Computed values

- the gas-phase dissociation GaH3(NCMe) → GaH3 + MeCN, NCMe: acetonitrile: B2GP-PLYP-D3(BJ)//ωB97X-D3(BJ) (remark: not checked against measurements) D_0 0.61 eV
- single Ir adatom on a 3% biaxially compressed Ir(111) surface: r2SCAN+rVV10 d_min(adatom–Ir) at the saddle point of the lowest-energy hopping path 2.42 angstrom, h_TS of the easiest hop (zero at the clean surface's outermost atom) 2.00 angstrom, QTAIM (Bader) charge at the saddle point of the lowest-barrier hop -0.02 e, abs(m_s) of the adatom from Hirshfeld partitioning, saddle point of the lowest-barrier hop 1.12 Bohr magnetons
- surface ring cyclo[CH(SiCl2)CHCHCHCH] on Si-terminated IrSi(011) (in the setting with b < a < c): rev-vdW-DF2 d_min(Si–Ir), adsorbate Si to surface Ir 2.35 angstrom, d_min(C–Si), adsorbate C to surface Si 1.94 angstrom, d_min(C–Ir), adsorbate C to surface Ir 2.35 angstrom, intra-adsorbate Cl–Si bond length 2.12 angstrom, intra-adsorbate Si–C bond length 1.88 angstrom, maximum C-C bond length within the adsorbate 1.56 angstrom
- Li2PdSb (F-43m, #216): RPBE a-axis length 6.454 angstrom
- reaction AlH2(acac)* → AlH(acac)* + H* on Al/Sc-terminated Al3Sc(111), acac: acetylacetonate: rev-vdW-DF2 transition-state Al–H bond length for the bond being broken 1.96 angstrom, magnitude of the imaginary vibrational wavenumber at the saddle point, slab kept rigid 119 cm^-1, net Bader charge of the adsorbate at the transition state -1.85 e, change in forward activation energy on including zero-point energy -0.04 eV
- Ce in place of Hf at the 180° domain wall on (010) in polar orthorhombic (Pca21) HfO2, with the tetragonal pattern reversed and the polar layers in register, which is locally Pbca, charge 0, defect at (0, 0, 0) of the non-polar parent's cell, one defect per 53 Å² of wall, wall moving with oxygen crossing the cation plane: r2SCAN on r2SCAN+rVV10 geometries (remark: not checked against measurements) easier-direction activation barrier for a domain-wall step across the defect 0.925 eV, domain-wall step barrier through the defect, harder direction 0.974 eV, overall energy barrier for the domain wall to pass the defect, easier direction 0.956 eV, overall activation energy for the domain wall to cross the defect, harder direction 0.974 eV, domain-wall propagation barrier in the absence of the defect, at equal wall area 0.856 eV
- non-crystalline Ga-Zn oxide of metal composition Ga:Zn = 1:2, Zn atom (neighbours O at 1.89, 1.90, 2.06, 2.22 and 2.39 Å; nearest metal Ga at 2.75 Å; 2.97 Å from the defect) at interstitial H (charge 0; as H on metal; nearest metals Zn at 1.7 Å, Zn at 1.9 Å, Zn at 2.9 Å, Zn at 3.0 Å and Ga at 3.1 Å): LAK on r2SCAN geometries (remark: a learned potential made the glass; this form is never the stable one in HSE06) integrated s spin density within the atom's PAW sphere -0.003 electrons, α minus β p-electron population in the atom's PAW sphere -0.002 electrons, d-projected spin population within the atomic PAW sphere 0.007 electrons
- amorphous InGaZnO4 of low density (4.75 g/cm³), O atom (of a hydroxyl; neighbours Ga at 1.93 Å (which has 4 O), In at 2.13 Å (5 O); H at 1.000 Å; 1.0 Å from the defect) at interstitial H (charge -1; as a hydroxyl; nearest metals Ga at 2.4 Å, In at 2.5 Å, Zn at 2.7 Å, In at 2.9 Å and In at 3.0 Å): LAK ΔSCF on r2SCAN geometries (remark: a learned potential made the glass; metals trap two of the electrons, and in HSE06 such forms are almost never as stable as charge +1; without the cell's charged background, about 0.2 eV higher per unit of positive charge) XPS chemical shift ΔE_b of the O 1s level relative to its mean in the defect-free film 0.75 eV
- Al5Mo (R-3c, #167), complex of one Al atom on an Mo site and one Mo vacancy: RPBE + transition-state theory with r2SCAN vibrations (remark: the same calculation in r2SCAN missed its lab check on diffusion in compounds) lg D of the defect itself, ⊥ c, 300 °C, D in cm² s⁻¹ -32.4
- W (tungsten) (Im-3m, #229), random distribution of P on the W sublattice, 3.0 per 100 lattice sites: r2SCAN on PBEsol geometries approximate W share of the projected DOS at the Fermi level 99 %, approximate P share of the projected DOS at the Fermi level 1 %
- amorphous InGaZnO_x (In/Ga/Zn molar ratio 2/2/1), Ga atom (with a share of the trapped electrons; neighbours O at 1.87, 1.89 and 1.94 Å; nearest metal In at 2.65 Å; 4.68 Å from the defect) at interstitial H (charge -1; as a hydroxyl; nearest metals Ga at 2.3 Å, In at 2.5 Å, In at 2.7 Å, In at 2.9 Å and Zn at 3.2 Å): HSE06 on r2SCAN geometries (remark: such values missed their lab check; a learned potential made the glass; metals trap two of the electrons, and in HSE06 such forms are almost never as stable as charge +1) ⁷¹Ga quadrupole coupling C_Q (eQV_zz/h) -17.1 MHz, EFG asymmetry parameter η 0.76
- bare Cu(111), reaction [C6H5N]H* + RuO4 → [C6H5N]ORuO2(OH)* at a full inhibitor layer of aniline (bound by aniline → C6H6N* + ½ H2; 5.4 per nm²), less one molecule per cell,, 1.48 nm² cell: rev-vdW-DF2//r2SCAN+rVV10 (remark: not checked against measurements; the adsorbed precursor is ionized, so this holds only at about one per cell) transition-state energy relative to the adsorbed state 0.83 eV
- a-HfO2 (6.7 OH/nm²), reaction [C5H7O2]* + HfCp2Cl2 → Cl* + [C5H7O2]Hf(C5H5)2Cl* (HfCp2Cl2 = dichlorobis(cyclopentadienyl)hafnium) at a full inhibitor layer of acetylacetone (enol) (bound by Hacac + OH* → C5H7O2* + H2O; 3.3 per nm²), less one molecule per cell,, 1.19 nm² cell, gas at 10 Pa: transition-state theory on r2SCAN+rVV10 (remark: not checked against measurements; one patch of a glass that a learned potential made; the product can fall back, so it assumes a further step that takes 1 s; with estimated vibrations) log10 of the site-normalised net rate (s⁻¹) at 150 °C, parallel reactions not considered -13.6, log10 of the site-normalised net rate (s⁻¹) at 250 °C, parallel reactions not considered -13.6, log10 of the site-normalised net rate (s⁻¹) at 350 °C, parallel reactions not considered -13.6
- aluminum and tantalum co-doped tetragonal-phase ZrO2 (P42/nmc), at 6.25% and 6.25% of cation sites, respectively, clamped to the polar phase's (001) plane at +2% biaxial strain, in its own lowest orientation, one quasi-random Zr28Al2Ta2O64 cell: r2SCAN+rVV10 (remark: the tetragonal cell is distorted, and is tetragonal only on average) effective number of nearest neighbors of Al 4.0, average first-shell bond length of Al 1.809 angstrom, effective number of nearest neighbors of Zr 6.0, average first-shell bond length of Zr 2.128 angstrom, effective number of nearest neighbors of Ta 5.7, average first-shell bond length of Ta 1.997 angstrom
- (2×1) structure of the clean Si0.25Ge0.75(001) surface, reaction AsH3(g) → AsH2* + H* (dissociative adsorption) at the two atoms of one dimer (bare Si and bare Si), 2.51 nm² cell: transition-state theory on rev-vdW-DF2//r2SCAN+rVV10 (remark: r2SCAN+rVV10 missed its lab check on barriers; one random arrangement of the alloy) log10 of the rate in s⁻¹ per unoccupied site for gas-phase reactant at 1 Torr crossing the barrier at 300 °C 3.7, log10 of the rate in s⁻¹ per unoccupied site for gas-phase reactant at 1 Torr crossing the barrier at 400 °C 3.5, log10 of the rate in s⁻¹ per unoccupied site for gas-phase reactant at 1 Torr crossing the barrier at 500 °C 3.4, log₁₀ of the first-order rate constant for reaction from the adsorbed state, in s⁻¹, at 300 °C 7.6, log₁₀ of the first-order rate constant for reaction from the adsorbed state, in s⁻¹, at 400 °C 8.4, log₁₀ of the first-order rate constant for reaction from the adsorbed state, in s⁻¹, at 500 °C 8.9
- wurtzite ZnO (P63mc), C on O's site, charge +1, spin 3/2, about C3v symmetry, nucleus: Zn with 4 O at 1.96 to 1.99 Å, 3.81 Å from the atom with the most spin, mean of 6 alike: DD-PBE0 on HSE06 geometries (remark: this charge is never the stable one) net spin within the atom's Voronoi cell -0.001 electrons